Computed values

compound	case	functional	remark	result
Ge_Ir in the outermost atomic layer of Ir(111)	-	BEEF-vdW on rescaled rev-vdW-DF2 geometries	the same calculation in rev-vdW-DF2 missed its lab check on pure metals	substitution energy (Ge taken from solid Ge, Ir returned to solid Ir) -0.80 eV; segregation energy (from the like site 4.4 Å deep, negative if this site is favored) -1.37 eV
phosphorus replacing one aluminum atom in the outermost layer of the (110) surface of CoAl terminated by aluminum and cobalt	-	rev-vdW-DF2	this method missed its lab check on pure metals	substitution energy (P taken from gaseous PH3 minus 3/2 H2, Al returned to solid Al) -0.83 eV; segregation energy (from the like site 4.1 Å deep, negative if this site is favored) -0.99 eV
Ag on Zr's site in amorphous Cu50Zr50	mean over sites	RPBE on r2SCAN geometries	not checked against measurements; a learned potential made the glass; only 1 site gave a value	substitution energy (against bulk Ag and bulk Zr) 0.37 eV
B in place of one Ti atom 0.2 Å below the TiN(100) surface	B relaxes off the site	r2SCAN+rVV10 on rescaled rev-vdW-DF2 geometries	the same calculation in rev-vdW-DF2 missed its lab check on pure metals; run without spin, though it may be magnetic	substitution energy (B taken from gaseous BH3 minus 3/2 H2, Ti returned to solid Ti) 3.02 eV
W_Rh in Rh(110) (site depth 4.0 Å)	-	RPBE on rescaled rev-vdW-DF2 geometries	the same calculation in rev-vdW-DF2 missed its lab check on pure metals	substitution energy (W taken from solid W, Rh returned to solid Rh) -1.17 eV; segregation energy (from the like site 5.2 Å deep, negative if this site is favored) -0.10 eV
single O-for-Ni substitution (site depth 4.4 Å) in Ni-terminated δ-Ni2Si(100)	axes b < a < c, O relaxes off the site	RPBE on rescaled rev-vdW-DF2 geometries	the same calculation in rev-vdW-DF2 missed its lab check on pure metals; the clean slab may be magnetic	substitution energy (O taken from gaseous H2O minus H2, Ni returned to ferromagnetic solid Ni) 2.90 eV
one molybdenum atom incorporated on the silicon sublattice of NiSi at 4.9 Å below the Ni/Si-terminated (111) face	axes b < a < c	r2SCAN+rVV10 on rescaled rev-vdW-DF2 geometries	the same calculation in rev-vdW-DF2 missed its lab check on pure metals	substitution energy (Mo taken from solid Mo, Si returned to solid Si) 2.79 eV
Ga_Ru in the outermost atomic layer of Ru(0001)	-	BEEF-vdW on rescaled rev-vdW-DF2 geometries	the same calculation in rev-vdW-DF2 missed its lab check on pure metals	substitution energy (Ga taken from gaseous GaH3 minus 3/2 H2, Ru returned to solid Ru) -2.85 eV; segregation energy (from the like site 4.2 Å deep, negative if this site is favored) -1.43 eV
Ga in place of one Si atom in the top plane of the Si-terminated PtSi(011) surface	axes b < a < c	BEEF-vdW on rescaled rev-vdW-DF2 geometries	the same calculation in rev-vdW-DF2 missed its lab check on pure metals	substitution energy (Ga taken from gaseous GaH3 minus 3/2 H2, Si returned to solid Si) -1.80 eV; segregation energy (from the like site 5.1 Å deep, negative if this site is favored) -0.21 eV
one niobium atom incorporated on the ruthenium sublattice of RuAl at 1.3 Å below the aluminum-terminated (100) face	-	RPBE on rescaled rev-vdW-DF2 geometries	the same calculation in rev-vdW-DF2 missed its lab check on pure metals	substitution energy (Nb taken from solid Nb, Ru returned to solid Ru) 1.43 eV; segregation energy (from the like site 4.3 Å deep, negative if this site is favored) 0.95 eV
one Br-for-Al substitution 2.3 Å deep in θ-CuAl2(001) with Al termination	Br relaxes off the site	r2SCAN+rVV10 on rescaled rev-vdW-DF2 geometries	the same calculation in rev-vdW-DF2 missed its lab check on pure metals; metastable, as a structure with a displaced host atom lies over 1 eV lower	substitution energy (Br taken from gaseous HBr minus ½ H2, Al returned to solid Al) 2.67 eV; segregation energy (from the like site 4.7 Å deep, negative if this site is favored) 0.25 eV
Si-terminated CoSi2(111) surface with one Si atom at 1.5 Å depth replaced by F	-	rev-vdW-DF2	this method missed its lab check on pure metals; the thin clean slab is slightly more stable with its upper planes slid; metastable, as the impurity lies over 1 eV lower away from the site	substitution energy (F taken from gaseous HF minus ½ H2, Si returned to solid Si) 2.96 eV; segregation energy (from the like site 6.1 Å deep, negative if this site is favored) 0.20 eV
Ni substituting for one Al atom in the outermost atomic layer of Al-terminated Al3Ta(110)	-	rev-vdW-DF2	this method missed its lab check on pure metals	substitution energy (Ni taken from ferromagnetic solid Ni, Al returned to solid Al) 0.45 eV; segregation energy (from the like site 5.3 Å deep, negative if this site is favored) 0.23 eV
ferromagnetic Ni(100) slab with one C-for-Ni substitution 1.7 Å below the surface	C relaxes off the site	BEEF-vdW on rescaled rev-vdW-DF2 geometries	the same calculation in rev-vdW-DF2 missed its lab check on pure metals	substitution energy (C taken from gaseous CH4 minus 2 H2, Ni returned to ferromagnetic solid Ni) 2.10 eV; segregation energy (from the like site 5.2 Å deep, negative if this site is favored) -1.11 eV
Ni in place of one Al atom in the top plane of the Al/Ni-terminated NiAl(110) surface	-	RPBE on rescaled rev-vdW-DF2 geometries	the same calculation in rev-vdW-DF2 missed its lab check on pure metals	substitution energy (Ni taken from ferromagnetic solid Ni, Al returned to solid Al) 1.38 eV; segregation energy (from the like site 4.2 Å deep, negative if this site is favored) 0.34 eV
Ge in place of one Al atom 2.4 Å below the Al(111) surface	-	RPBE on rescaled rev-vdW-DF2 geometries	the same calculation in rev-vdW-DF2 missed its lab check on pure metals	substitution energy (Ge taken from solid Ge, Al returned to solid Al) 0.39 eV; segregation energy (from the like site 4.7 Å deep, negative if this site is favored) -0.05 eV
N_Cu in the outermost atomic layer of Cu(111)	N relaxes off the site	RPBE on rescaled rev-vdW-DF2 geometries	the same calculation in rev-vdW-DF2 missed its lab check on pure metals	substitution energy (N taken from gaseous NH3 minus 3/2 H2, Cu returned to solid Cu) 3.19 eV; segregation energy (from the like site 4.1 Å deep, negative if this site is favored) -0.57 eV
B_W in the outermost atomic layer of W(100)	B relaxes off the site	rev-vdW-DF2	this method missed its lab check on pure metals	substitution energy (B taken from gaseous BH3 minus 3/2 H2, W returned to solid W) -1.73 eV; segregation energy (from the like site 4.6 Å deep, negative if this site is favored) -3.63 eV
substitutional I on the Ti site 4.5 Å below the Si-terminated C49-TiSi₂(021) surface	axes a < c < b, I relaxes off the site	rev-vdW-DF2	this method missed its lab check on pure metals; the real surface would probably be partly covered by its own adatoms; a host atom moved far off its site; metastable, as a structure with a displaced host atom lies over 1 eV lower	substitution energy (I taken from gaseous HI minus ½ H2, Ti returned to solid Ti) 6.21 eV
Cu on Ta's site in amorphous Ta75Si25	mean over sites	r²SCAN	not checked against measurements; a learned potential made the glass	substitution energy (against bulk Cu and bulk Ta) 0.47 eV
single Ir-for-Mo substitution 1.1 Å under the terminating Si plane of tetragonal MoSi2(112)	-	r2SCAN+rVV10 on rescaled rev-vdW-DF2 geometries	the same calculation in rev-vdW-DF2 missed its lab check on pure metals	substitution energy (Ir taken from solid Ir, Mo returned to solid Mo) -0.14 eV; segregation energy (from the like site 5.0 Å deep, negative if this site is favored) -0.67 eV
Ag in place of one Pd atom in the top plane of the Pd(100) surface	-	RPBE on rescaled rev-vdW-DF2 geometries	the same calculation in rev-vdW-DF2 missed its lab check on pure metals	substitution energy (Ag taken from solid Ag, Pd returned to solid Pd) -0.37 eV; segregation energy (from the like site 3.9 Å deep, negative if this site is favored) -0.36 eV
single Ga-for-W substitution 3.1 Å under the terminating Si plane of tetragonal WSi2(112)	-	RPBE on rescaled rev-vdW-DF2 geometries	the same calculation in rev-vdW-DF2 missed its lab check on pure metals	substitution energy (Ga taken from gaseous GaH3 minus 3/2 H2, W returned to solid W) 1.56 eV; segregation energy (from the like site 5.1 Å deep, negative if this site is favored) -0.43 eV
Cu in place of one Mo atom in the top plane of the Mo(100) surface	-	BEEF-vdW on rescaled rev-vdW-DF2 geometries	the same calculation in rev-vdW-DF2 missed its lab check on pure metals; run without spin, though it may be magnetic	substitution energy (Cu taken from solid Cu, Mo returned to solid Mo) -0.62 eV; segregation energy (from the like site 4.6 Å deep, negative if this site is favored) -1.92 eV
one copper atom incorporated on the molybdenum sublattice of Mo3Si at 1.5 Å below the silicon-terminated (110) face	Cu relaxes off the site	rev-vdW-DF2	this method missed its lab check on pure metals	substitution energy (Cu taken from solid Cu, Mo returned to solid Mo) 1.26 eV; segregation energy (from the like site 4.1 Å deep, negative if this site is favored) -0.47 eV
Ti-site Sn in amorphous Ti42Si8N50	mean over sites	PBEsol on r2SCAN geometries	not checked against measurements; a learned potential made the glass	substitution energy (against bulk Sn and bulk Ti) 4.28 eV
one fluorine atom incorporated on the titanium sublattice of TiSi at 0.8 Å below the Si/Ti-terminated (210) face	axes b < c < a, F relaxes off the site	BEEF-vdW on rescaled rev-vdW-DF2 geometries	the same calculation in rev-vdW-DF2 missed its lab check on pure metals; metastable, as the impurity lies lower away from the site	substitution energy (F taken from gaseous HF minus ½ H2, Ti returned to solid Ti) 2.23 eV; segregation energy (from the like site 5.1 Å deep, negative if this site is favored) -1.89 eV
Mo_Ti in γ-TiAl(110) (Al termination, site depth 4.2 Å)	indices of the four-atom cell	r2SCAN+rVV10 on rescaled rev-vdW-DF2 geometries	the same calculation in rev-vdW-DF2 missed its lab check on pure metals; the slab may have a lower magnetic state	substitution energy (Mo taken from solid Mo, Ti returned to solid Ti) 0.30 eV
one magnesium atom incorporated on the scandium sublattice of Al3Sc at 2.6 Å below the Al/Sc-terminated (111) face	-	r2SCAN+rVV10 on rescaled rev-vdW-DF2 geometries	the same calculation in rev-vdW-DF2 missed its lab check on pure metals	substitution energy (Mg taken from solid Mg, Sc returned to solid Sc) 1.88 eV; segregation energy (from the like site 4.9 Å deep, negative if this site is favored) -0.38 eV
Si-terminated NiSi2(111) surface with one Si atom at 4.6 Å depth replaced by Ni	-	BEEF-vdW on rescaled rev-vdW-DF2 geometries	the same calculation in rev-vdW-DF2 missed its lab check on pure metals	substitution energy (Ni taken from ferromagnetic solid Ni, Si returned to solid Si) -0.45 eV
ferromagnetic Co(0001) slab with one Sb-for-Co substitution 4.0 Å below the surface	-	r2SCAN+rVV10 on rescaled rev-vdW-DF2 geometries	the same calculation in rev-vdW-DF2 missed its lab check on pure metals	substitution energy (Sb taken from gaseous SbH3 minus 3/2 H2, Co returned to ferromagnetic solid Co) -0.41 eV
one zinc atom incorporated on the iridium sublattice of IrAl at 0.3 Å below the Al/Ir-terminated (110) face	-	RPBE on rescaled rev-vdW-DF2 geometries	the same calculation in rev-vdW-DF2 missed its lab check on pure metals	substitution energy (Zn taken from solid Zn, Ir returned to solid Ir) 0.61 eV; segregation energy (from the like site 4.4 Å deep, negative if this site is favored) -1.36 eV